When Sn2AsS (R-3m) (uniaxial strain ε = -2.4% along [11-20]) is calculated with PET-OMat-S (machine-learned potential), the strain energy per atom is 2.807 meV/atom and the uniaxial stress (tension positive) is -1.504 GPa.
We ran EAM (force field) on A15 AuTa3 (uniaxial strain ε = +0.5% along [001]) and found that its strain energy per atom is 0.318 meV/atom and its uniaxial stress (tension positive) is 1.074 GPa.
We ran TM on ZnMg2O3 (I4/mmm) (uniaxial strain ε = -0.8% along [001]) and found that its strain energy per atom is 0.528 meV/atom and its uniaxial stress (tension positive) is -2.083 GPa.
We ran PBEsol+D3(BJ) on SrCa3O4 (Pm-3m) (+1% biaxial strain in the (001) plane) and found that its strain energy per atom is 2.272 meV/atom and its average of the two in-plane principal stresses (tension taken as positive) is 2.516 GPa.
When ordered PbSnSe0.5Te1.5 (R3m) (-1% equibiaxial strain in (0001)) is calculated with PBEsol, the strain energy per atom is 1.346 meV/atom and the average of the two in-plane principal stresses (tension taken as positive) is -0.695 GPa.
We ran r2SCAN on K2NiF4-type Ca2SiO4 (+2% equibiaxial strain in (100)) and found that its strain energy per atom is 8.053 meV/atom and its average of the two in-plane principal stresses (tension taken as positive) is 6.187 GPa.
We ran MACE-MPA-0 (machine-learned potential) on ordered Hg0.2Cd0.8S0.2Te0.8 (R3m) (+0.8% equibiaxial strain in (0001)) and found that its strain energy per atom is 0.907 meV/atom and its average of the two in-plane principal stresses (tension taken as positive) is 0.518 GPa.
We ran r2SCAN on AlYO3 (Pnma) (-1.6% equibiaxial strain in (001)) and found that its strain energy per atom is 6.323 meV/atom and its average of the two in-plane principal stresses (tension taken as positive) is -6.360 GPa.